Calculated properties

## YAlO2S in P4mm
PBEsol results
B0: 125 GPa